Computed values

formula  symmetry  case  method  remark  result
wurtzite AlN  P63mc  interstitial N next to interstitial N, charge 0, C1 symmetry, local vibrational mode: the 2nd highest of 3, mainly a stretch of N-N  RPBE at r2SCAN's lattice  -  harmonic wavenumber 1178 cm-1
alpha-GaN  -  pair made of a substitutional As impurity at the N site and a substitutional B impurity at the Ga site, charge +1, Cs symmetry, local vibrational mode: the 4th highest of 7, mostly of atoms other than the defect's B, in a phonon gap  DFT (r2SCAN)  its lab check passed, but had no case like this  harmonic wavenumber 497 cm-1; harmonic wavenumber (¹⁰B in place of ¹¹B at the defect's B) 498 cm-1
Ru(0001) with no preadsorbed species  -  band of the symmetric Ru-O stretch of OH bonded to three Ru (one mode per cell) at the reacting site after the step H2O → OH* + H* (H2O dissociates at a bond to H), 1.0 nm² cell  DFT-PBEsol  such values missed their lab check in r2SCAN+rVV10; the product may have lower forms  harmonic wavenumber 453 cm-1
ferroelectric orthorhombic HfO2  -  pair made of a substitutional Si impurity at the Hf site and a substitutional Sr impurity at the Hf site, charge -2, C1 symmetry, local vibrational mode: the 2nd highest of 3  PBEsol at r2SCAN's lattice  its lab check passed, but had no case like this  harmonic wavenumber 802 cm-1
Si(100)-(2×1), with one OH and one H on each dimer, and every OH on the same side of the row  -  band of the Si-O stretch of O bonded to Hf and Si (mixed with the antisymmetric Hf-O stretch of O bonded to Hf and Si; the lower in wavenumber of 2 such; one mode per cell) at the reacting site after the step O-H* + O-HfCl3* → (O)2HfCl2* + HCl (earlier: HfCl4 binds at O-H and loses Cl as HCl), 1.2 nm² cell  DFT-PBEsol  the product may have lower forms  harmonic wavenumber 810 cm-1
anatase TiO2  I41/amd  pair made of a substitutional N impurity at the O site and a substitutional N impurity at the O site, charge +4, C2 symmetry, local vibrational mode: the only one, mainly a stretch of N-N  PBEsol at r2SCAN's lattice  its lab check passed, but had no case like this  harmonic wavenumber 2260 cm-1
fluorite CaF2  -  pair made of a substitutional O impurity at the F site and the F vacancy, charge -1, C2v symmetry, local vibrational mode: the 2nd highest of 3  PBEsol at r2SCAN's lattice  -  harmonic wavenumber 455 cm-1
monoclinic ZrO2  P21/c  Mg on Zr's site next to N on O's site, charge +3, at a 3-fold site of O, C1 symmetry, local vibrational mode: the 3rd highest of 3  DFT (r2SCAN)  its lab check passed, but had no case like this  harmonic wavenumber 862 cm-1; harmonic wavenumber (¹⁵N in place of ¹⁴N at the defect's N) 858 cm-1
clean Si0.75Ge0.25(001)-2×1  -  band of the Si-Si stretch of SiH bonded to two Cl and Si (mixed with the symmetric Si-Cl stretch of Cl bonded to Si; motion of the slab's own bonds; one mode per cell) at the reacting site after the step SiH2Cl2(g) → SiHCl2* + H* (at the two atoms of one dimer (bare Si and bare Si)), 2.4 nm² cell  rev-vdW-DF2  the product may have lower forms  harmonic wavenumber 430 cm-1
cubic ZnTe  F-43m  pair made of a substitutional Al impurity at the Zn site and the Zn vacancy, charge -1, Cs symmetry, local vibrational mode: the 3rd highest of 3  RPBE at r2SCAN's lattice  -  harmonic wavenumber (64-site cell, one k-point) 291 cm-1
α-cristobalite SiO2(101) with 4.9 single silanols per nm²  -  band of the symmetric C-H stretch of CH3 bonded to N (5 modes per cell) at the reacting site after the step La-O-H* + Hf(NMe2)4 → La-O-Hf(NMe2)3* + HNMe2 (earlier: LaCp3 binds at O-H and loses Cp as CpH, then H2O replaces the grafted group's Cp with OH, releasing CpH (twice)), 1.6 nm² cell  DFT-PBEsol  such values missed their lab check in r2SCAN+rVV10; another conformer than in r2SCAN+rVV10; other bonds also changed, which the equation doesn't show; the product may have lower forms  harmonic wavenumber (intensity-weighted mean) 2863 cm-1
Ge(100)-(2×1), with one H on each dimer atom  -  band of the antisymmetric C-H stretch of CH3 bonded to C (2 modes per cell) at the reacting site after the step Ge-H* + Hf(NEtMe)4 → Ge-NEtMe* + HfH(NEtMe)3, 1.3 nm² cell  DFT-PBEsol  the product may have lower forms  harmonic wavenumber (intensity-weighted mean) 3031 cm-1
β-Si3N4(0001) with 6.0 NH2 and 6.0 NH per nm²  -  band of the antisymmetric Si-C stretch of CH3 bonded to Si (mixed with the rock of CH3 bonded to Si; the lower in wavenumber of 2 such; one mode per cell) at the reacting site after the step N-H* + SiMe2(NMe2)2 → N-SiMe2(NMe2)* + HNMe2, 1.5 nm² cell  rev-vdW-DF2  such values missed their lab check in r2SCAN+rVV10; the product may have lower forms  harmonic wavenumber 660 cm-1
Ir(111) with no preadsorbed species  -  gain peak (mostly the symmetric C-H stretch of CH3 bonded to C) in the infrared difference spectrum (after less before, reacting groups only, field normal to the surface, 20 cm-1 line width) of the step ZnEt2 → ZnEt* + Et*, 1.0 nm² cell  r2SCAN+rVV10  such values missed their lab check in r2SCAN+rVV10; noisy force constants; the product may have lower forms  harmonic wavenumber 2987 cm-1
HfZrO4  Pc  pair made of a substitutional Sc impurity at the Hf site and a substitutional Si impurity at the Hf site, polar orthorhombic phase, Hf and Zr in alternate (001) planes, charge -1, C1 symmetry, local vibrational mode: the 3rd highest of 3  DFT (r2SCAN)  its lab check passed, but had no case like this; the structure may be metastable in r2SCAN; may lie within the host's longitudinal optical band  harmonic wavenumber 819 cm-1; harmonic wavenumber (³⁰Si in place of ²⁸Si at the defect's Si) 809 cm-1
wurtzite ZnO  P63mc  pair made of a substitutional N impurity at the O site and a Zn interstitial, charge +1, C1 symmetry, local vibrational mode: the highest of 3 found about its light atoms, mainly a stretch of Zn-N  PBEsol at r2SCAN's lattice  its lab check passed, but had no case like this  harmonic wavenumber 633 cm-1